DFT results

[DFT (r2SCAN)] α-gallium sesquioxide in R-3c, Au interstitial defect: Bader charge on Au for defect charge state q = +1 = 0.34 e, Bader charge on Au for defect charge state q = -1 = -0.30 e
[DFT (r2SCAN)] ordered Hf0.5Zr0.5O2 in P-1, Au interstitial defect, atomically ordered alloy (remark: this charge state isn't settled): Bader charge on Au for defect charge state q = -2 = -0.62 e, Bader charge on Au for defect charge state q = -3 = -0.89 e